Computed values

crystal & space group & case & method & remark & result \\
\hline
amorphous In-Ga-Zn oxide (In:Ga:Zn = 2:1:3) & - & H atom (neighbours In at 1.90 Å (which has 5 O), In at 1.93 Å (5 O); nearest O at 2.66 and 2.70 Å) at an O vacancy holding two H (charge 0; as two H on metals; the missing O was bonded to 2 In and 2 Zn; nearest metals In at 2.2 Å, In at 2.2 Å, Zn at 2.4 Å, Zn at 3.1 Å and Zn at 3.1 Å) & r2SCAN meta-GGA & such values missed their lab check, which had only other elements; a learned potential made the glass & ²H C_Q 0.037 MHz; quadrupolar asymmetry 0.74 \\
2H-aluminum nitride & - & O substituting for N adjacent to S substituting for N (O_N–S_N), charge +1, spin 1/2, about C1 symmetry, nucleus: Al with 3 N at 1.88 to 1.91 Å and 1 O at 2.04 Å, 2.69 Å from the atom with the most spin & HSE06 hybrid DFT & this charge is never the stable one; the isotropic part lacks core polarization & ²⁷Al isotropic hyperfine coupling constant 116 MHz; axial part b of the aluminum-27 hyperfine interaction (A∥ = A_iso + 2b) 16.3 MHz \\
diamond cubic Si & Fd-3m & Bi on Si's site next to S on Si's site, charge 0, spin 1/2, about Cs symmetry, nucleus: S with 3 Si at 2.30 to 2.33 Å, part of the defect, 2.33 Å from the atom with the most spin & r2SCAN on HSE06 geometries & probably depends on the cell's size & quadrupole coupling constant (QCC) eQV_zz/h for sulfur-33 26.1 MHz; Voronoi spin population of the atom 0.032 electrons \\
initially bare monoclinic HfO2(-111), then modified (added HF: 0.8 per nm²) & - & recoil ejection of Hf from the surface, kick along the outward normal to the Hf atom, which has 6 Hf-O and 1 Hf-F bonds to the surface and lies 1.71 Å below the highest atom, 1.31 nm² cell at 0 K & HSE06 on r2SCAN geometries & not checked against measurements & energy to remove a neutral Hf atom to infinity without relaxation 26.31 eV \\